Calculated properties

At the r2SCAN+rVV10 level, rock salt Al0.67Sc0.33N with Zn on 2.08% of the cation sites and Si on 2.08% of the cation sites (stress-free, one quasi-random Al30Sc16SiZnN48 cell) shows an effective CN of Si of 6.0, a mean interatomic distance from Si to its bonded neighbors of 1.970 Å, an effective CN of N of 5.7 and a mean interatomic distance from N to its bonded neighbors of 2.092 Å.
According to r2SCAN+rVV10, Si-doped orthorhombic Pbcn Hf0.75Zr0.25O2 with 3.12% of cation sites doped (fully relaxed Hf23Zr8SiO64 supercell, one special quasi-random structure) has an effective CN of Si of 5.8, a mean interatomic distance from Si to its bonded neighbors of 1.835 Å, an effective CN of Hf of 5.8, a mean interatomic distance from Hf to its bonded neighbors of 2.079 Å, an effective CN of Zr of 5.8 and a mean interatomic distance from Zr to its bonded neighbors of 2.095 Å.